Q: What does r2SCAN give for Ti2RuPd2 (space group I4/mmm)?
A: The formation enthalpy is -0.69 eV/atom.